Calculated properties

1. K2SO4 in Pnma: r2SCAN+rVV10 (remark: the highest polar mode's) long-wavelength transverse optical (TO) phonon frequency 1169 1/cm
2. La4Ni3O10 (La4310) in #64: revPBE+D3 E_f -2.34 eV atom⁻¹